RPBE//rev-vdW-DF2 run on the reaction cyclo[CH2CH2CH2CH2CH2CH]* → cyclo[CH2CH2CH2CH2CHCH]* + H* on Ir(111) (remark: not checked against measurements) finished: energy change of the surface reaction, each species adsorbed on its own = -0.04 eV